r2SCAN meta-GGA predicts that tetragonal ordered MnSe<sub>0.2</sub>Te<sub>0.8</sub> (I-4m2) (ferromagnetic order) has a calculated electronic band gap of 0.6 eV.